First-principles data

| compound | space group | functional | electronic DOS in a window of about ±0.2 eV centered on the Fermi energy [states/eV per atom] | mean carrier speed at the Fermi energy [10⁵ m/s] | Voigt–Reuss–Hill shear modulus [GPa] | E_Hill [GPa] | second-order elastic constant C11 [GPa] | second-order elastic constant C12 [GPa] |
|---|---|---|---|---|---|---|---|---|
| AlAgAu₂ | P4/mmm | GGA-PBEsol | 0.268 | 10.81 | 29.55 | 82.85 | 156.7 | 135.4 |